When ZnPbI4 (space group P3m1) (-2.4% isotropic strain within the (0001) plane) is calculated with PBE+D3(BJ), the perpendicular strain ε⊥ along the (0001) normal is 1.644 %. We ran DFT (PBEsol) on MoTiN2 (space group P-6) (+3% isotropic strain within the (0001) plane) and found that its perpendicular strain ε⊥ along the (0001) normal is -1.105 %. When TaCsS3 (space group P63mc) (+1% isotropic strain within the (0001) plane) is calculated with DFT (r2SCAN), the perpendicular strain ε⊥ along the (0001) normal is -0.090 %. We ran DFT (PBEsol) on FeMnBi2O6 (space group R3) (+3% isotropic strain within the (0001) plane) and found that its perpendicular strain ε⊥ along the (0001) normal is -3.751 %. We ran DFT (PBE) on GaIn3Li4Se8 (space group R3m) (-0.5% isotropic strain within the (0001) plane) and found that its perpendicular strain ε⊥ along the (0001) normal is 0.358 %. We ran rev-vdW-DF2 on graphite (carbon) (space group P63/mmc) (+2% isotropic strain within the (0001) plane) and found that its perpendicular strain ε⊥ along the (0001) normal is 0.384 %. We ran DFT (PBEsol) on hexagonal close-packed platinum (+1.5% isotropic strain within the (0001) plane) and found that its perpendicular strain ε⊥ along the (0001) normal is -1.640 %. We ran DFT (PBE) on Sn3Ge3N8 (space group P-6) (+2% biaxial strain in the (0001) plane) and found that its perpendicular strain ε⊥ along the (0001) normal is -0.665 %. When KZnP (space group P63/mmc) (-1% biaxial strain in the (0001) plane) is calculated with DFT (PBE), the perpendicular strain ε⊥ along the (0001) normal is 0.461 %. We ran DFT (LDA) on Mg4SeTe3 (space group P3m1) (-1% isotropic strain within the (0001) plane) and found that its perpendicular strain ε⊥ along the (0001) normal is 0.955 %. When rhombohedral barium titanate (-1% isotropic strain within the (0001) plane) is calculated with DFT (PBE), the perpendicular strain ε⊥ along the (0001) normal is 0.274 %. We ran PBE+D3(BJ) on SnZrS3Se (space group P3m1) (-2.4% isotropic strain within the (0001) plane) and found that its perpendicular strain ε⊥ along the (0001) normal is 1.273 %. When alpha-quartz silica (+2.4% isotropic strain within the (0001) plane) is calculated with DFT (PBEsol), the perpendicular strain ε⊥ along the (0001) normal is -0.318 %. We ran DFT (PBEsol) on Al2Ga3InN6 (space group R3) (-3% isotropic strain within the (0001) plane) and found that its perpendicular strain ε⊥ along the (0001) normal is 1.690 %. We ran PBE+D3(BJ) on Bi8Te9 (space group R-3m) (+2.25% isotropic strain within the (0001) plane) and found that its perpendicular strain ε⊥ along the (0001) normal is -2.523 %. When AuCuSn2 (space group R-3) (-1% biaxial strain in the (0001) plane) is calculated with DFT (LDA), the perpendicular strain ε⊥ along the (0001) normal is 0.889 %. We ran rev-vdW-DF2 on Ge2Sb4Se3Te5 (space group R3m) (+2.25% isotropic strain within the (0001) plane) and found that its perpendicular strain ε⊥ along the (0001) normal is -2.427 %. When PdRuMn6 (space group P-6m2) (+1.5% isotropic strain within the (0001) plane) is calculated with DFT (PBEsol), the perpendicular strain ε⊥ along the (0001) normal is -0.950 %. When Sc4InN5 (space group R-3m) (+2.4% biaxial strain in the (0001) plane) is calculated with DFT (PBE), the perpendicular strain ε⊥ along the (0001) normal is -1.098 %. We ran DFT (PBE) on Zr3Te2S (space group R32) (+0.8% isotropic strain within the (0001) plane) and found that its perpendicular strain ε⊥ along the (0001) normal is -0.627 %. We ran DFT (r2SCAN) on barium hexafluorostannate (BaSnF6) (space group R-3) (+0.75% isotropic strain within the (0001) plane) and found that its perpendicular strain ε⊥ along the (0001) normal is -0.200 %. When MoWS3Se (space group P3m1) (+1.2% isotropic strain within the (0001) plane) is calculated with r2SCAN+D3(BJ), the perpendicular strain ε⊥ along the (0001) normal is -0.446 %. When beryllium (Be) (space group P63/mmc) (-0.8% isotropic strain within the (0001) plane) is calculated with DFT (PBEsol), the perpendicular strain ε⊥ along the (0001) normal is 0.003 %. When 27R-SiC (space group R3m) (-1% biaxial strain in the (0001) plane) is calculated with DFT (PBEsol), the perpendicular strain ε⊥ along the (0001) normal is 0.215 %.